{"compound": "WCl6* → WCl5* + Cl* on the Si-terminated tetragonal WSi2(112) surface with 4.8 CH3/nm² preadsorbed", "system": "slab cell with a surface area of 1.24 nm²", "method": "rev-vdW-DF2", "remark": "this method puts whole depositions too far uphill; includes a transfer of charge that depends on the cell, and is probably overstated; an adsorbed state may be short-lived", "energy of reaction with all species adsorbed separately [eV]": 0.29}
{"compound": "amorphous In-Ga oxide (In:Ga = 1:2)", "system": "Ga atom (neighbours O at 1.84, 1.86, 1.86 and 1.89 Å; nearest metal Ga at 3.22 Å; 2.24 Å from the defect) at interstitial H (charge +1; as a hydroxyl; nearest metals Ga at 2.2 Å, Ga at 2.4 Å, Ga at 2.5 Å, In at 2.9 Å and Ga at 3.3 Å)", "method": "HSE06 ΔSCF on r2SCAN geometries", "remark": "not checked against measurements; a learned potential made the glass; without the cell's charged background, about 0.2 eV higher per unit of positive charge", "Ga 2p binding energy relative to the average for gallium in the defect-free film [eV]": 0.18}